Pt2Ni5 in No. 12, (100) facet, 7.9 Å film by DFT-PBEsol => WF 5.12 eV
Rb4Hg2O in No. 12, (110) facet, 4.1 Å film by DFT-PBEsol => WF 2.27 eV
V8Pt, thin film exposing the (101) face, about 11 Å thick ({310} on the underlying cubic axes) by HSEsol (remark: doubtful: this k-mesh is coarse for a metal) => WF 3.80 eV
Ag5Sn, thin film exposing the (010) face, about 9 Å thick ({110} on the underlying cubic axes) by DFT (r2SCAN) (remark: doubtful) => WF 3.92 eV
NaCl-type ScSe, (110) facet, 21.0 Å film by hybrid DFT (HSE06) => WF 3.02 eV
CsFe2Se3 in Cmcm, (110) surface, 22.1 Å film by DFT-PBEsol => WF 3.31 eV
Ta2Mn in I4/mmm, (001) surface, 14.5 Å film by r²SCAN+rVV10 => WF 4.50 eV
CuNb2Se6 in No. 12, free-standing 2D crystal, 1 layer by rVV10 => WF 5.22 eV
Hf5VRu4 in No. 123, (101) facet, 12.6 Å film by vdW-DF (remark: not the ground state; doubtful) => WF 3.29 eV
Sc4Zn in No. 139, (101) facet, 9.6 Å film by DFT-PBEsol => WF 3.16 eV
La2NiAl4Ge2 in No. 139, (100) facet, 8.5 Å film by hybrid DFT (HSE06) => WF 3.51 eV
Hf3N in No. 167, (11-20) facet, 11.0 Å film by DFT-PBEsol => WF 3.33 eV
RuRhPtAl3 in No. 38, (010) facet, 8.3 Å film by DFT-PBEsol => WF 4.92 eV
Hf2TiC2 in No. 12, (001) facet, 5.9 Å film by hybrid DFT (HSE06) => WF 2.76 eV
Cu2Sn3 in No. 194, (0001) facet, 18.8 Å film by DFT-PBEsol => WF 4.27 eV
HfZrBi in No. 107, (110) facet, 7.9 Å film by HISS => WF 3.84 eV
Mg4Pd2Ag3 in No. 164, (10-10) facet, 15.6 Å film by DFT-PBEsol => WF 4.11 eV
ScTiIr, thin film exposing the (001) face, about 8 Å thick (on the ordered crystal's own axes), with Y for the outermost Sc by HSEsol (remark: doubtful) => WF 2.97 eV
RhAl8 in I4/mmm, (100) surface, 8.4 Å film by DFT-PBEsol => WF 4.00 eV
Ta3Nb2Fe in No. 65, (010) facet, 13.5 Å film by r²SCAN+rVV10 => WF 4.74 eV
Ti2In in No. 194, (11-20) facet, 7.0 Å film by DFT (LDA) => WF 4.54 eV
ZrCuGeAs in No. 129, (100) facet, 7.4 Å film by DFT-PBEsol => WF 4.58 eV
Y5Ir4In in No. 123, (110) facet, 9.4 Å film by DFT (r2SCAN) => WF 3.57 eV
Hf3Se2 in I4/mmm, sheet, 1 layer by optB86b-vdW (remark: doubtful) => WF 4.02 eV